DFT results

ScZrZn2 (Cmcm), (010) surface, 14.0 Å film | r2SCAN+D3(BJ)-ATM | surface energy: 1.79 J/m²
AuAsO4 (I-4), (100) surface, 6.0 Å film | PBEsol+D3(BJ) (remark: doubtful: it includes the strain energy of another functional's geometry) | surface energy: 0.50 J/m²
SnTe5 (P2/m), (100) facet, 16.4 Å slab | PET-MAD-S 1.6 (machine-learned potential) | surface energy: 0.27 J/m²
Co2PtNi2 (R-3m), (10-11) facet, 8.9 Å slab | PET-OMat-S (machine-learned potential) | surface energy: 2.11 J/m²
GdCr2Si2 (I4/mmm), (100) facet, 7.6 Å slab | PET-OMat-S (machine-learned potential) | surface energy: 1.99 J/m²
ScHfRuCo (F-43m), (110) surface, 8.9 Å film | HSE06 (remark: doubtful: it includes the strain energy of another functional's geometry) | surface energy: 2.37 J/m²
Zr4CoGa (P4/mcc), (101) surface, 6.2 Å film | PBEsol | surface energy: 1.86 J/m²
YRhZn (P-62m), (10-10) surface, 18.3 Å film | MS-PBEl (remark: doubtful: it includes the strain energy of another functional's geometry) | surface energy: 1.41 J/m²
Ta3WMo (C2/m), (001) facet, 11.1 Å slab | BEEF-vdW (remark: doubtful: it includes the strain energy of another functional's geometry) | surface energy: 3.46 J/m²
Sc2Ge2Te5 (Cm), (010) facet, 11.7 Å slab | r2SCAN | surface energy: 0.20 J/m²
AuInSb (F-43m), (110) surface, 11.8 Å film | PBEsol | surface energy: 0.47 J/m²
SrAuAg (Pnma), (110) facet, 4.0 Å slab | PBEsol | surface energy: 0.85 J/m²
NbNi3 (Pmmn), (001) facet, 9.0 Å slab | SevenNet-l3i5 (machine-learned potential) | surface energy: 2.18 J/m²
Au2Ag6Sb (Immm), (010) facet, 8.7 Å slab | HSE06 (remark: doubtful: it includes the strain energy of another functional's geometry) | surface energy: 0.80 J/m²
NiAg2Cu4 (R3m), (11-20) facet, 4.0 Å slab | HSEsol (remark: doubtful: it includes the strain energy of another functional's geometry) | surface energy: 1.27 J/m²
SrLaAgSe3 (P2_1/m), (100) facet, 22.9 Å slab | WC (remark: doubtful: it includes the strain energy of another functional's geometry) | surface energy: 0.79 J/m²
PtSbTe (P2_13), (001) facet, 6.5 Å slab | PET-OMAD-S (machine-learned potential) (remark: doubtful: the cells may differ in a second way, such as a distortion that only some of them made, so their differences needn't come from the stated change) | surface energy: 0.46 J/m²
Pd3CuZn (Cmcm), (001) facet, 6.1 Å slab | r2SCAN+SOC (remark: doubtful: it includes the strain energy of another functional's geometry) | surface energy: 1.62 J/m²
Ru4Pt3 (I4/mmm), (110) facet, 7.6 Å slab | PBEsol | surface energy: 3.01 J/m²
Mg2ZrRh (P4mm), (110) facet, 4.6 Å slab | rMS-RPBEl (remark: doubtful: it includes the strain energy of another functional's geometry) | surface energy: 1.14 J/m²
SrRh2O6 (P-31m), (11-20) facet, 10.4 Å slab | r2SCAN+D3(BJ)-ATM (remark: doubtful: it includes the strain energy of another functional's geometry) | surface energy: 1.13 J/m²
ZnTa2O6 (Imm2), (100) surface, 5.6 Å film | HSE06 | surface energy: 0.75 J/m²
Sc3SeS2 (Immm), (001) facet, 5.6 Å slab | PBEsol | surface energy: 1.29 J/m²
Li4IrO4 (I4/m), (110) surface, 10.1 Å film | HSE06 (remark: not the ground state; doubtful: two programs disagree under PBEsol) | surface energy: 0.65 J/m²